[r²SCAN] AlNb₃PtTa₃ (R3, rhombohedral), fixed Nb₃Mo₃PtAl cell: mean distance to the nearest neighbour = 2.600 Å, mean distance from the Ta site to its 14 nearest neighbours = 2.945 Å
[PBE] SnSi6Ge7 (C2), -0.5% biaxial strain in the (100) plane: theoretical smallest direct gap = 0.920 eV